Within r²SCAN, MgPt4CuAl2 [R-3m, rhombohedral] is found to have a worst-axis ρ0λ of 9.44 ×10⁻¹⁶ Ω m².
Rb2PrPuO6 [Fm-3m] was studied in r²SCAN (remark: 4f levels left out), where its formation energy relative to the convex hull equals 0.0 meV atom⁻¹, its volumetric mass density equals 6.39 g/cc and its total mag. moment w/o 4f contribution equals 0.00 μB per formula unit.
Within r²SCAN, ordered SrIn0.5Al0.5 [P4/mmm, tetragonal] is found to have a nearest-neighbour bond length d(Sr–Al) of 3.44 Å and a nearest-neighbour bond length d(Sr–In) of 3.50 Å.
Within r²SCAN, Rb3Na2IrO6 [C2/m, monoclinic] is found to have an intraband plasma frequency of 0.91 eV, a √⟨v_F²⟩ of 0.95 ×10⁵ m/s, a λ × ρ0 of 60.4 ×10⁻¹⁶ Ω m², a min. plasma freq. of 0.69 eV, an ωp,max of 1.11 eV and a ρ × λ (best axis) of 42.6 ×10⁻¹⁶ Ω m².